Simulation summary

Q: What does Boltzmann transport with scattering in proportion to the density of states (r2SCAN's bands fitted to HSE06's, with spin-orbit coupling) give for BaTe2 (I4/mmm, no. 139) (temperature: 600, bands: hse06, doping: 20)?
A: The Seebeck coefficient at 600 K and an electron concentration of 10²⁰ cm⁻³ with a scattering rate proportional to the density of states is -173 μV K⁻¹ and the Seebeck coefficient α at 600 K for 10²⁰ cm⁻³ hole doping with relaxation time τ ∝ 1/DOS is 125 μV K⁻¹.

Task: estimate the Boltzmann transport with scattering in proportion to the density of states (r2SCAN's bands fitted to HSE06's, with spin-orbit coupling) result for Bi4Ba3 (Fdd2, no. 43) (temperature: 600, bands: hse06, doping: 20).
Answer: Seebeck coefficient at 600 K and an electron concentration of 10²⁰ cm⁻³ with a scattering rate proportional to the density of states -30 μV K⁻¹ and Seebeck coefficient α at 600 K for 10²⁰ cm⁻³ hole doping with relaxation time τ ∝ 1/DOS 56 μV K⁻¹

Task: estimate the Boltzmann transport with scattering in proportion to the density of states (r2SCAN's bands fitted to HSE06's, with spin-orbit coupling) result for WScB4 (P2/m, no. 10) (temperature: 600, bands: hse06, doping: 20).
Answer: Seebeck coefficient at 600 K and an electron concentration of 10²⁰ cm⁻³ with a scattering rate proportional to the density of states -70 μV K⁻¹ and Seebeck coefficient α at 600 K for 10²⁰ cm⁻³ hole doping with relaxation time τ ∝ 1/DOS -38 μV K⁻¹